HSE predicts that a trigonal Cs2SiH6(11-20) slab (space group P-3m1) (8.6 Å thick layer) has an electron affinity of 1.77 eV.
r²SCAN+D3(BJ) predicts that the (100) face of orthorhombic stannic oxide (SnO2) (space group Pnma) (9.2 Å thick layer) has an electron affinity of 6.36 eV. As measured, SnO2 (phase not stated) has an electron affinity of 4.3 eV (conduction band minimum relative to vacuum).
optB88-vdW gives a monoclinic CuRbTe3(001) slab (space group C2/c) (7.7 Å thick layer) an electron affinity of 4.46 eV.
r²SCAN predicts that a sheet of monoclinic TlAuBr4 (space group C2/m) (4 ML) has an electron affinity of 5.96 eV.
r²SCAN gives a TlSe-type InKS2(101) slab (space group I4/mcm) (12.6 Å thick layer) an electron affinity of 2.21 eV.
GGA-PBEsol predicts that a tetragonal Sn4CdSe5(110) slab (space group I4/m) (13.2 Å thick layer) has an electron affinity of 3.85 eV.
N12 gives a rhombohedral AuK2Cs3As2(11-20) slab (space group R-3m) (11.9 Å thick layer) an electron affinity of 1.60 eV.
r²SCAN gives a sheet of trigonal Pt2SnSe6 (space group P-31m) (2 ML) an electron affinity of 4.44 eV.
GGA-PBEsol gives the (11-20) surface of Cd5SSe3Te (space group R3m) (6.5 Å film) an electron affinity of 4.08 eV.
HSE gives an orthorhombic Hg2MgTe3(010) slab (space group Imm2) (13.8 Å thick layer) an electron affinity of 4.20 eV.
HISS predicts that a rhombohedral SnLiBr3(11-20) slab (space group R3c) (10.8 Å thick layer) has an electron affinity of 3.47 eV.
r²SCAN predicts that a sheet of orthorhombic YFBr2 (space group Immm) (3 ML) has an electron affinity of 3.61 eV.
LDA gives a sheet of monoclinic ordered MgBr0.5I1.5 (space group Pm) (1L) an electron affinity of 3.03 eV.
BEEF-vdW predicts that a rhombohedral Sr2SbBr(11-20) slab (space group R-3m) (7.1 Å thick layer) has an electron affinity of 3.47 eV.
LDA predicts that an orthorhombic PtK2Sb2(100) slab (space group Cmcm) (13.8 Å thick layer) has an electron affinity of 2.20 eV.
LDA predicts that a sheet of rhombohedral TaS2H (space group R3m) (4 ML) (remark: doubtful) has an electron affinity of 4.46 eV.